InAl2B3N6 (space group Cm, monoclinic), neutral Al vacancy (4-fold site), 36 atoms per supercell by r2SCAN → mean outward relaxation of the nearest neighbours around the defect 0.144 Å, maximum change in position of a host atom 0.692 Å
ordered Sr4As0.5P2.5 (space group I-4, tetragonal), neutral P vacancy (site 2 of 2), 28 atoms per supercell by r2SCAN → mean outward relaxation of the nearest neighbours around the defect 0.213 Å, maximum change in position of a host atom 0.271 Å
Rb4Zn2PbSn (space group Amm2, orthorhombic), neutral Sn vacancy, 32 atoms per supercell by r2SCAN → mean outward relaxation of the nearest neighbours around the defect -0.210 Å, maximum change in position of a host atom 0.458 Å
ordered GaSe0.375S0.625 (space group P1, triclinic), neutral Se vacancy (site 1 of 3), 32 atoms per supercell by r2SCAN+D3(BJ) → mean outward relaxation of the nearest neighbours around the defect -0.201 Å, maximum change in position of a host atom 0.228 Å
Zr4InSiC2 (space group P-6m2), neutral Si-on-In antisite, 32-atom cell by r2SCAN → mean outward relaxation of the nearest neighbours around the defect -0.031 Å, maximum change in position of a host atom 0.068 Å
TiNbNi2Si4 (space group P4mm), neutral Si vacancy (site 2 of 3), 32-atom cell by r2SCAN → mean outward relaxation of the nearest neighbours around the defect -0.064 Å, maximum change in position of a host atom 0.064 Å
Mg3Y3AgZn2 (space group P31m), neutral Zn-on-Y antisite, 27-atom cell by r2SCAN → mean outward relaxation of the nearest neighbours around the defect -0.063 Å, maximum change in position of a host atom 0.153 Å
CdZn6Se3Te4 (space group R3m, rhombohedral), neutral Te vacancy (site 4 of 4), 42 atoms per supercell by HSE06 → mean outward relaxation of the nearest neighbours around the defect -0.158 Å, maximum change in position of a host atom 0.876 Å
RbFe2Te3 (space group Cmcm, orthorhombic), neutral Te on the Fe site, 24 atoms per supercell by PBEsol → mean outward relaxation of the nearest neighbours around the defect 0.026 Å, maximum change in position of a host atom 0.978 Å
K3TaSeTe3 (space group R3m, rhombohedral), neutral Ta vacancy, 32 atoms per supercell by HSE06 → mean outward relaxation of the nearest neighbours around the defect -0.548 Å, maximum change in position of a host atom 2.436 Å
GaAl5P3As3 (space group Pm), neutral As vacancy (site 1 of 3), 24-atom cell by r2SCAN → mean outward relaxation of the nearest neighbours around the defect -0.164 Å, maximum change in position of a host atom 0.301 Å
Cu2MnGaSe4 (space group I-42m, tetragonal), neutral Ga on the Cu site, 32 atoms per supercell by r2SCAN → mean outward relaxation of the nearest neighbours around the defect 0.031 Å, maximum change in position of a host atom 0.080 Å
Mg2CdZnO4 (space group P-4m2), neutral Zn vacancy, 32-atom cell by HSE06 → mean outward relaxation of the nearest neighbours around the defect 0.353 Å, maximum change in position of a host atom 0.356 Å
TaW3SSe7 (space group Cm, monoclinic), neutral Se vacancy (site 6 of 7), 24 atoms per supercell by r2SCAN+rVV10 → mean outward relaxation of the nearest neighbours around the defect -0.055 Å
Ta4MoSe10 (space group Cm), neutral Ta vacancy (site 1 of 4), 45-atom cell by r2SCAN+D3(BJ) → mean outward relaxation of the nearest neighbours around the defect -0.029 Å, maximum change in position of a host atom 0.060 Å
Cd5Zn2Te7 (space group R3m, rhombohedral), neutral Te on the Cd site (site 1 of 5), 42 atoms per supercell by r2SCAN → mean outward relaxation of the nearest neighbours around the defect 0.176 Å, maximum change in position of a host atom 0.481 Å
V3GaN (space group Cmcm), neutral Ga-on-V antisite (site 2 of 2), 30-atom cell by r2SCAN → mean outward relaxation of the nearest neighbours around the defect 0.049 Å, maximum change in position of a host atom 0.086 Å
ordered InP0.625As0.375 (space group P3m1, trigonal), neutral In vacancy (site 3 of 8), 48 atoms per supercell by r2SCAN → mean outward relaxation of the nearest neighbours around the defect -0.255 Å, maximum change in position of a host atom 0.361 Å
MgY2S4 (space group Cmc21, orthorhombic), neutral Y on the Mg site, 28 atoms per supercell by PBEsol → mean outward relaxation of the nearest neighbours around the defect 0.072 Å, maximum change in position of a host atom 0.126 Å
Te3Se4 (space group C2/m, monoclinic), neutral Se vacancy (3-fold site), 35 atoms per supercell by r2SCAN+D3(BJ) → mean outward relaxation of the nearest neighbours around the defect -0.285 Å, maximum change in position of a host atom 1.295 Å
Ga4Al2N3P3 (space group P2, monoclinic), neutral N vacancy (next to 2 Al and 2 Ga), 24 atoms per supercell by r2SCAN → mean outward relaxation of the nearest neighbours around the defect 0.049 Å, maximum change in position of a host atom 0.276 Å
CaMg14Hf (space group P4/mmm, tetragonal), neutral Mg vacancy (site 5 of 5), 32 atoms per supercell by r2SCAN → mean outward relaxation of the nearest neighbours around the defect -0.018 Å, maximum change in position of a host atom 0.291 Å
In3Al3P5As (space group P1, triclinic), neutral As on the In site (site 1 of 3), 24 atoms per supercell by r2SCAN → mean outward relaxation of the nearest neighbours around the defect -0.005 Å, maximum change in position of a host atom 0.104 Å
Y5Co2Pt (space group Fmmm, orthorhombic), neutral Pt vacancy, 32 atoms per supercell by r2SCAN → mean outward relaxation of the nearest neighbours around the defect 0.056 Å, maximum change in position of a host atom 0.081 Å